Calculated properties

| Crystal | Space group | Case | Functional | Remark | Result | experimental value |
|---|---|---|---|---|---|---|
| Ag3Cu5O4 | No. 8 | neutral V(O) center (next to 2 Cu), 24-atom supercell, elemental reference states | DFT-PBEsol | doubtful | formation energy 1.64 eV | - |
| Ga2InN3 | P3m1 | Hg substituting for In, 1 in 4 | DFT-PBEsol | - | substitution energy 3.06 eV | - |
| Zn3SSe2 | No. 186 | (10-10) surface, 6.9 Å thick layer | RPBE | - | surface energy 0.25 J/m2 | - |
| C | - | sheet | DFT-PBE | - | work function 4.25 eV | - |
| Hf3MoW2N6 | No. 189 | - | DFT-PBE | - | density of states within about 0.4 eV of the Fermi level 0.386 states/eV per atom | - |
| anatase TiO2 | No. 141 | (110) surface, 4.0 Å thick layer | RPBE | doubtful: it includes the strain energy of another functional's geometry | surface energy 1.20 J/m2 | TiO2 (anatase, I41/amd): mean surface energy = 0.7 J/m² |
| wurtzite AlP | - | (10-10) surface, 6.7 Å thick layer | DFT-HSE06 | - | calculated smallest direct gap 3.008 eV | bulk AlP (F-43m): smallest direct gap = 3.6 eV (298 K, at zone centre) |
| AuCuSn2 | No. 164 | (10-10) surface, 3.7 Å thick layer | PET-OMAD-S (machine-learned potential) | - | surface energy 0.66 J/m2 | - |
| W5Mo | Cmmm | - | r2SCAN+SOC | - | density of states within about 0.2 eV of the Fermi level 0.392 states/eV per atom | - |
| Cs2SnI6 | Fm-3m | (111) surface, 20.9 Å film | DFT-PBEsol | - | ionization potential 5.72 eV | Cs2SnI6 (Fm-3m): ionisation energy = 5.92 eV (approximate value, X-ray photoelectron spectroscopy) |
| HfSSe | P3m1 | - | PBE+D3(BJ) | - | volume 22.9 Å³/atom | - |
| Ti3Mo3C2N4 | No. 156 | - | DFT-PBE | - | density of states within about 0.4 eV of the Fermi level 0.431 states/eV per atom | - |